Formula & Symmetry & Case & Functional & Magnetization M [Bohr magnetons per atom] \\
\hline
Pt4Co & I4/mmm & spins alternating (001) planes & DFT-r2SCAN & 0.0 \\
CoTa & R-3m & - & DFT (LDA) & 0.3 \\